Calculated properties

InGaZnO4 (amorphous, quench rate = 270 K/ps), In atom (bonded to 6 O; 3.38 Å from the defect) at interstitial H (charge +1; as a hydroxyl; nearest metals Ga at 2.4 Å, Zn at 2.5 Å, Ga at 3.2 Å, Ga at 3.3 Å and In at 3.4 Å) by LAK on r2SCAN geometries (remark: such values missed their lab check, which had only other elements; a learned potential made the glass; the sign means little, as η is near 1) → ¹¹⁵In quadrupolar coupling constant C_Q 161 MHz
amorphous In2O3 (a-In2O3), In atom (bonded to 6 O at 2.10 to 2.29 Å) (the lower in coupling of 2 such), defect-free, melt-quenched sample 7 by LAK on r2SCAN geometries (remark: such values missed their lab check, which had only other elements; a learned potential made the glass) → ¹¹⁵In quadrupolar coupling constant C_Q 91 MHz
amorphous In-Zn oxide (In:Zn = 2:1), In atom (bonded to 6 O; 2.72 Å from the defect) at interstitial H (charge -1; as a hydroxyl; nearest metals Zn at 2.3 Å, Zn at 2.4 Å, Zn at 2.7 Å, In at 2.7 Å and In at 3.0 Å) by LAK on r2SCAN geometries (remark: such values missed their lab check, which had only other elements; a learned potential made the glass; it may ionize in a larger cell; metals trap two of the electrons, and in HSE06 such forms are almost never as stable as charge +1) → ¹¹⁵In quadrupolar coupling constant C_Q 136 MHz
amorphous indium gallium zinc oxide with an atomic ratio of In:Ga:Zn = 3:1:1, In atom (bonded to 6 O at 2.09 to 2.27 Å), defect-free, melt-quenched sample 5 by LAK on r2SCAN geometries (remark: such values missed their lab check, which had only other elements; a learned potential made the glass) → ¹¹⁵In quadrupolar coupling constant C_Q -211 MHz
amorphous indium gallium zinc oxide with an atomic ratio of In:Ga:Zn = 2:1:1, In atom (bonded to 6 O; 3.16 Å from the defect) at interstitial H (charge -1; as H on metal; nearest metals In at 1.8 Å, Ga at 1.9 Å, Ga at 2.7 Å, Ga at 3.2 Å and In at 3.2 Å) by r²SCAN (remark: such values missed their lab check, which had only other elements; a learned potential made the glass; the structure isn't a minimum in HSE06; usually not the lowest form at this charge; includes a lasting rearrangement of the glass) → ¹¹⁵In quadrupolar coupling constant C_Q 78 MHz, asymmetry parameter of the nuclear quadrupole interaction 0.14
amorphous indium gallium oxide with an atomic In:Ga ratio of 2:1, In atom (bonded to 6 O; 3.26 Å from the defect) at interstitial H (charge +1; as a hydroxyl; nearest metals In at 2.5 Å, In at 2.7 Å, In at 2.7 Å, In at 2.8 Å and In at 2.9 Å) by r²SCAN (remark: such values missed their lab check, which had only other elements; a learned potential made the glass) → ¹¹⁵In quadrupolar coupling constant C_Q 208 MHz, asymmetry parameter of the nuclear quadrupole interaction 0.30
amorphous In-Zn oxide (In:Zn = 5:1), In atom (bonded to 6 O; 3.97 Å from the defect) at interstitial H (charge -1; as H on metal; nearest metals In at 1.8 Å, In at 2.3 Å, In at 2.5 Å, In at 3.1 Å and In at 3.1 Å) by r²SCAN (remark: such values missed their lab check, which had only other elements; a learned potential made the glass; usually not the lowest form at this charge; includes a lasting rearrangement of the glass) → ¹¹⁵In quadrupolar coupling constant C_Q 311 MHz, asymmetry parameter of the nuclear quadrupole interaction 0.55
amorphous In-Zn oxide (In:Zn = 1:3), In atom (bonded to 5 O; to 6 O without the defect; 2.36 Å from the defect) at an O vacancy (charge +2; the missing O was bonded to 2 In and 2 Zn; nearest metals In at 2.4 Å, In at 2.5 Å, Zn at 2.5 Å, Zn at 2.9 Å and Zn at 2.9 Å) by LAK on r2SCAN geometries (remark: such values missed their lab check, which had only other elements; a learned potential made the glass) → ¹¹⁵In quadrupolar coupling constant C_Q 147 MHz
amorphous indium gallium zinc oxide with an atomic ratio of In:Ga:Zn = 3:2:1, In atom (with a share of the trapped electrons; neighbours O at 2.11, 2.22 and 2.25 Å; nearest metal In at 2.92 Å; 2.64 Å from the defect) at interstitial H (charge -1; as a hydroxyl; nearest metals Ga at 2.3 Å, Ga at 2.5 Å, In at 2.6 Å, In at 3.1 Å and In at 3.2 Å) by LAK on r2SCAN geometries (remark: such values missed their lab check, which had only other elements; a learned potential made the glass; metals trap two of the electrons, and in HSE06 such forms are almost never as stable as charge +1; includes a lasting rearrangement of the glass) → ¹¹⁵In quadrupolar coupling constant C_Q -353 MHz, asymmetry parameter of the nuclear quadrupole interaction 0.29
amorphous indium zinc oxide with an atomic In:Zn ratio of 1:1, In atom (bonded to 5 O at 2.06 to 2.33 Å), defect-free, melt-quenched sample 7 by LAK on r2SCAN geometries (remark: such values missed their lab check, which had only other elements; a learned potential made the glass; the sign means little, as η is near 1) → ¹¹⁵In quadrupolar coupling constant C_Q -164 MHz
amorphous indium gallium zinc oxide with an atomic ratio of In:Ga:Zn = 2:1:2, In atom (bonded to 6 O; 3.70 Å from the defect) at an O vacancy with one H 2.1 Å away (charge -1; as H on metal; the missing O was bonded to 3 In and 1 Zn; the metals nearest to the vacant site are Zn at 1.7 Å, In at 1.7 Å, In at 2.1 Å, In at 2.6 Å and Zn at 3.6 Å) by LAK on r2SCAN geometries (remark: such values missed their lab check, which had only other elements; a learned potential made the glass; it may ionize in a larger cell; metals trap two of the electrons, and in HSE06 such forms are almost never as stable as charge +1) → ¹¹⁵In quadrupolar coupling constant C_Q 188 MHz
amorphous In-Ga oxide (In:Ga = 1:1), In atom (bonded to 6 O at 2.04 to 2.59 Å), defect-free, quenched sample 5 by r2SCAN with semicore states (remark: such values missed their lab check, which had only other elements; a learned potential made the glass; the sign means little, as η is near 1) → ¹¹⁵In quadrupolar coupling constant C_Q -333 MHz